Within HSE06 (relaxed in HSE06), F interstitial in 2:1:1 (In:Ga:Zn) amorphous In-Ga-Zn oxide (fluoride site at q = -1, F–In bond lengths 2.11 and 2.30 Å, Fermi level at the CBM, referenced to ½F2) (remark: a learned potential made the glass; not checked against measurements; one site in one model; includes a lasting rearrangement of the glass) is found to have a formation energy at charge -1 of -3.03 eV. self-trapped holes (peroxide, charge state +2) in amorphous In-Ga-O (In:Ga = 1:1) (on atoms within a few Å of an O site at the top of the valence band, originally bonded to In at 2.00 Å, In at 2.04 Å, Fermi level at the conduction band minimum, against the perfect film) was studied in r2SCAN meta-GGA (remark: a learned potential made the glass; not checked against measurements, and a related check on crystals missed; one site in one model; includes a lasting rearrangement of the glass), where its formation energy at charge +2 equals 2.48 eV. Pt(MeCp)(CH3)2 adsorbed on Si-terminated PtSi(011) (axes b < a < c) was studied in optB88-vdW//rev-vdW-DF2 (remark: the same calculation in rev-vdW-DF2 missed its lab check), where its formation energy relative to Pt(s), CH4(g) and H2(g) equals 6.39 eV. O-vacancy defect near the interface of an amorphous HfO2 film on amorphous InGa3Zn2O8 (d = 0.9 Å from interface 2 into a-HfO2, first shell 2 Hf / 1 Zn, EF = EV (a-InGa3Zn2O8), μ ref. O2 molecule) was studied in HSE06 hybrid DFT (remark: one site in one model; not converged with the cell's size; a lower structure may be missing; not checked against measurements), where its formation energy of the defect with charge q = +2 equals -1.98 eV. Within HSE06 hybrid DFT, O-vacancy defect near the interface of an amorphous ZrO2 film on amorphous Al2O3 (1.7 Å deep in a-ZrO2 from interface 2, bonded to 1 Al and 2 Zr, for EF at the valence band edge of a-ZrO2 and O2 molecules as the reservoir) (remark: one site in one model; not checked against measurements) is found to have a formation energy of the defect with charge q = 0 of 6.68 eV. Within HSE06 hybrid DFT, O_i in low-density a-InGaZnO4 (ρ = 4.75 g/cm³) (at a site where it rests at charge 0 as a peroxide ion, with O bonded to Ga at 1.91 Å, In at 2.21 Å, and O bonded to Zn at 2.06 Å, In at 2.22 Å, Fermi level at the conduction band minimum, against ½O2) (remark: a learned potential made the glass; not checked against measurements, and a related check on crystals missed; one site in one model) is found to have a formation energy at charge 0 of 0.83 eV and a formation energy at charge -2 of -1.38 eV. Within r2SCAN meta-GGA, interstitial C near the interface of SiO2 on 4H-SiC(11-20) (2.2 Å into the amorphous SiO2 from interface 1, bonded to 1 O + 1 Si at charge +2, bonded to 1 O + 2 Si at charge -2, Fermi level at the VBM of 4H-SiC, against graphite) (remark: one site in one model; includes a wider rearrangement of the stack; the defect moves or rebonds away from this site; not checked against measurements) is found to have a formation energy of the defect with charge q = +2 of 4.74 eV. Within HSE06 hybrid DFT, oxygen vacancy near the a-SiO2/a-InGaZnO4 interface (model 2) (2.1 Å from interface 2 in a-InGaZnO4, coordinated by 1 Ga, 2 In and 1 Zn, EF at the a-InGaZnO4 VBM, chemical potential referenced to O2 molecules) (remark: one site in one model; a charge may be bound only by the small cell; not checked against measurements) is found to have a formation energy of the defect with charge q = +1 of 1.74 eV. Within optB88-vdW//rev-vdW-DF2, atomic H adsorbed on Ni/Si-terminated NiSi(111) precovered with 3.5 Cl per nm² (1.16 nm² cell) (remark: the same calculation in rev-vdW-DF2 missed its lab check on clean surfaces; the layer rearranges into a higher form than its reference, and a lower one may exist) is found to have a formation energy referenced to gas-phase H2 of -0.08 eV and a ΔE_ads relative to the clean surface (positive = weaker adsorption) of 0.54 eV. SiHI2 adsorbed on Si-terminated TaSi2(10-12) was studied in r2SCAN+rVV10//rev-vdW-DF2 (remark: the same calculation in rev-vdW-DF2 missed its lab check; some starts fell apart, so it may be short-lived), where its formation energy E_f with respect to gaseous HI, SiH4 and H2 equals -2.61 eV. Within rev-vdW-DF2, incoming C atom adsorbed on Rh(111) with 5.0 CH3C per nm² already on the surface (1.01 nm² surface supercell) (remark: this method missed its lab check on clean surfaces) is found to have an energy of formation from CH4(g) and H2(g) of 1.54 eV and a ΔE_ads relative to the clean surface (positive = weaker adsorption) of 0.14 eV. Within r2SCAN+rVV10//rev-vdW-DF2, MoF2 on Mo(111) (remark: the same calculation in rev-vdW-DF2 missed its lab check) is found to have a formation energy relative to Mo(s), HF(g) and H2(g) of -3.53 eV. substitutional F at the O site in a-InGaZnO with In:Ga:Zn = 1:3:6 (O site originally coordinated by Ga (1.87 Å) and three Zn (1.97, 2.05, 2.05 Å), EF at the CBM, referenced to ½F2 and ½O2) was studied in HISS (remark: a learned potential made the glass; not checked against measurements; one site in one model; includes a lasting rearrangement of the glass), where its formation energy at charge +1 equals -0.23 eV. Mo(cyclo[CCHCHCHCHCH]) adsorbed on Mo/Si-terminated tetragonal MoSi2(110) was studied in r2SCAN+rVV10//rev-vdW-DF2 (remark: the same calculation in rev-vdW-DF2 missed its lab check), where its formation energy relative to Mo(s), CH4(g) and H2(g) equals 7.38 eV. Rh(CH3CH(CH2)CH3) on the Al/Rh-terminated RhAl(110) surface was studied in r2SCAN+rVV10//rev-vdW-DF2 (remark: the same calculation in rev-vdW-DF2 missed its lab check), where its formation energy relative to Rh(s), CH4(g) and H2(g) equals 3.09 eV. CHNH on Pt(111) was studied in rev-vdW-DF2 (remark: this method missed its lab check), where its formation energy E_f with respect to gaseous CH4, NH3 and H2 equals 1.11 eV. C adatom on Si-terminated NbSi2(10-12) was studied in optB88-vdW//rev-vdW-DF2 (remark: the same calculation in rev-vdW-DF2 missed its lab check), where its energy of formation from CH4(g) and H2(g) equals 1.73 eV. Within rev-vdW-DF2, CHCHC on Ru(10-15) (remark: this method missed its lab check) is found to have an energy of formation from CH4(g) and H2(g) of 2.07 eV. Within optB88-vdW//rev-vdW-DF2, Al(CH3CH(CH2)CH3)(iPr-amd) adsorbed on Al/Ni-terminated NiAl(110) (iPr-amd: N,N'-diisopropylacetamidinate) (remark: the same calculation in rev-vdW-DF2 missed its lab check) is found to have a formation energy referenced to solid Al and gas-phase CH4, NH3 and H2 of 5.99 eV. an interstitial N2 molecule in amorphous In-Ga-Zn oxide (In:Ga:Zn = 5:1:3) (at a site beside a void where it rests at charge 0 as an N2 molecule, with N bonded to no metal, and N bonded to no metal, Fermi level at the conduction band minimum, against N2 gas) was studied in r2SCAN meta-GGA (remark: a learned potential made the glass; not checked against measurements; without dispersion; one site in one model), where its formation energy at charge 0 equals 0.52 eV. Within RPBE//rev-vdW-DF2, CH3CH2CH2CH adsorbed on the (110) facet of Al3Ti with Al as the terminating layer (remark: the same calculation in rev-vdW-DF2 missed its lab check) is found to have an energy of formation from CH4(g) and H2(g) of 3.90 eV. Within HSE06 (relaxed in HSE06), substitutional F at the O site in a-InGaZnO with In:Ga:Zn = 2:1:2 (O site with d(O–Ga) = 1.90 Å and d(O–In) = 2.04, 2.11 Å in the defect-free cell, εF at CBM, μ = ½E(F2) and ½E(O2)) (remark: a learned potential made the glass; not checked against measurements; one site in one model) is found to have a formation energy at charge +1 of -1.21 eV and a formation energy at charge -1 of 0.25 eV. Within HSE06 hybrid DFT, interstitial chlorine in amorphous indium gallium oxide (In:Ga = 1:2) (at a site where it relaxes in charge state -1 to a chloride ion with one Cl–Ga bond of 2.45 Å and two Cl–In bonds of 2.50 and 2.67 Å, Fermi level at the CBM, relative to ½Cl2) (remark: a learned potential made the glass; not checked against measurements; one site in one model; includes a lasting rearrangement of the glass) is found to have a formation energy at charge -1 of -0.35 eV. Within rev-vdW-DF2, CCHCCHCO on Co(0001) (remark: this method missed its lab check) is found to have a formation energy E_f with respect to gaseous CH4, H2O and H2 of 6.21 eV. CHCHCHCHCHC on Ni(111) was studied in r2SCAN+rVV10//rev-vdW-DF2 (remark: the same calculation in rev-vdW-DF2 missed its lab check), where its energy of formation from CH4(g) and H2(g) equals 6.73 eV. Within r2SCAN meta-GGA, an O vacancy near the interface of amorphous HfO2 on amorphous In2O3 (3.0 Å into the amorphous HfO2 from interface 2, at a site bonded to 3 Hf, Fermi level at the VBM of amorphous In2O3, against O2 molecules) (remark: one site in one model; a lower structure may be missing; not checked against measurements) is found to have a formation energy of the defect with charge q = +2 of -0.09 eV. Within r2SCAN+rVV10//rev-vdW-DF2, CH2C(C)OH on Ir(211) (remark: the same calculation in rev-vdW-DF2 missed its lab check) is found to have a formation energy E_f with respect to gaseous CH4, H2O and H2 of 2.58 eV. interstitial oxygen in amorphous indium zinc oxide (In:Zn = 1:3) (at a site where it rests at charge 0 as a peroxide ion, with O bonded to Zn at 2.06 Å, Zn at 2.06 Å, In at 2.40 Å, and O bonded to Zn at 1.96 Å, Zn at 2.16 Å, Zn at 2.24 Å, Fermi level at the conduction band minimum, against ½O2) was studied in HISS (remark: a learned potential made the glass; not checked against measurements, and a related check on crystals missed; a single hole may be bound too weakly; one site in one model; a lower form of another sort isn't counted), where its formation energy at charge -1 equals 0.58 eV. Within rev-vdW-DF2, the OH adsorbate on the Co/Si-terminated CoSi(100) slab with a pre-existing Si adlayer of 15.4 atoms nm⁻² (1.17 nm² surface supercell) (remark: this method missed its lab check on clean surfaces; the surface itself rearranges) is found to have an energy of formation from H2O(g) and H2(g) of -1.25 eV and a ΔE_ads relative to the clean surface (positive = weaker adsorption) of -0.40 eV. interstitial F in amorphous In-Ga-Zn oxide (In:Ga:Zn = 2:2:1) (mean over sites, Fermi level at the conduction band minimum, against ½F2) was studied in HISS (remark: a learned potential made the glass; not checked against measurements), where its formation energy at charge -1 equals -3.85 eV. atomic Si adsorbed on Si-terminated TiSi(210) (axes b < c < a) was studied in rev-vdW-DF2 (remark: this method missed its lab check), where its energy of formation from SiH4(g) and H2(g) equals 0.00 eV. F-doped amorphous Ga-Zn-O (one F_O, Ga:Zn = 5:1) (for EF at the conduction band minimum and ½F2 and ½O2 reservoirs, at the oxygen site formerly bound to gallium at 1.90 and 1.92 Å and zinc at 2.01 and 2.12 Å) was studied in HSE06 hybrid DFT (remark: a learned potential made the glass; not checked against measurements; one site in one model), where its formation energy at charge +1 equals 0.14 eV and its formation energy at charge -1 equals 0.40 eV.